When an interstitial ruthenium atom (Ru_i) in ordered GeSe0.25S0.75 (space group No. 2) (ordered alloy, chemical potentials referenced to the elemental phases) is calculated with DFT-HSE06 (remark: a lower state may be missing; a hybrid suits this metal reservoir poorly; not checked against measurements), the formation energy in the -2 charge state with the Fermi level at the valence band maximum is 2.85 eV.

We ran r2SCAN with semicore states on an O atom (bonded to 3 In at 2.08 to 2.18 Å) in amorphous oxide of In and Zn in the atomic ratio 2:1 (pristine structure from quench run 8) (remark: such values missed their lab check; a learned potential made the glass) and found that its ¹⁷O quadrupole coupling constant (C_Q) is 3.11 MHz.

We ran DFT-HSE06 on manganese incorporated on the gallium sublattice complexed with magnesium incorporated on the gallium sublattice (Mn_Ga–Mg_Ga) in gallium nitride (global-minimum configuration found for each charge state) (remark: not checked against measurements) and found that its min eig(Pij), elastic dipole tensor, q = +1, EF − E_VBM = 0 (positive for expansion) is -0.9 eV, its second-largest principal value of the elastic dipole tensor Pij at q = +1 with the Fermi level at the valence band edge (positive sign for expansion) is 3.1 eV and its highest principal component of the elastic dipole tensor, P_max (charge state +1, Fermi level at the valence band maximum, positive for expansion of the host) is 3.2 eV.

We ran HSE06 (relaxed in HSE06) + transition-state theory with r2SCAN prefactors on amorphous indium gallium zinc oxide (In:Ga:Zn = 1:3:2 in atomic ratio) with interstitial hydrogen (site mean) (remark: a learned potential made the glass; not checked against measurements) and found that its log10 proton-transfer rate constant (s⁻¹) at 100 °C, O–H···O → O···H–O, lowest-barrier hop, q = +1 is 4.2 and its log10 proton-transfer rate constant (s⁻¹) at 250 °C, O–H···O → O···H–O, lowest-barrier hop, q = +1 is 6.6.